Within DFT-PBEsol, Ga7P5Sb2 (R3m) (ε_biax = -1.5% in the (10-10) plane) is found to have an energy relative to the unstrained cell of 4.462 meV/atom and a mean in-plane stress, positive in tension of -2.177 GPa.